Calculated properties

Crystal, Symmetry, System, Theory, Remark, Effective mass of electrons [m0], experimental value
BaCaSn2O6, P4/mmm, -, DFT-PBE, -, 0.17, -
Mg2S3SeZn2, P3m1, -, GLLB-SC, -, 0.23, -
beta-K2CO3, C2/c, +1% uniaxial strain along [010], DFT-PBE, -, 0.60, -
O6Pb2TiZr, I4/m, -, DFT-PBEsol, doubtful, 0.79, -
O6PbSrTiZr, F-43m, +3.6% (001) biaxial strain, DFT-PBE, doubtful, 0.78, -
O4SiSn, Pmma, -, DFT-r2SCAN, -, 0.55, -
GeSi2N4, P21/m, +2% uniaxial strain along [010], GFN1-xTB (tight binding), -, 0.98, -
6H-CSi, -, shear strain of +1.8% between the [11-20] and [0001] directions, DFT-PBE, doubtful, 0.55, "unstrained CSi (6H, P63mc): electron mass 0.69 m_e"
Mg2SiO4, Fd-3m, -, DFT-PBEsol, -, 0.38, -
Al3As3GaSb, Cm, -, PBE+D3(BJ), -, 0.28, -
AlGa3O6, Cm, -, DFT-PBEsol, -, 0.27, -
Se2Te3Zn5, I-4m2, -, AM05+U, -, 0.12, -
HfO8Sn3, Pmmm, -, PW91, -, 0.23, -
HfS5SeSn2, P3m1, -, PBE+D3(BJ), -, 0.50, -
Li4AgI5, I4/mmm, -, DFT-r2SCAN, -, 0.76, -
Ge3O12Pb3W, R3, -1% (0001) biaxial strain, DFT-PBEsol, doubtful, 2.59, -